{"compound": "rock-salt magnesium monoxide", "system": "boron substituting for magnesium paired with sodium substituting for magnesium (B_Mg–Na_Mg), charge +1, spin 1/2, about C1 symmetry, nucleus: Na with 6 O at 2.20 to 2.28 Å, part of the defect, 2.27 Å from the atom with the most spin", "method": "PBEsol on HSE06 geometries", "quadrupole coupling eQVzz/h of ²³Na [MHz]": -2.09, "net spin on the atom (in its Voronoi cell) [electrons]": 0.001}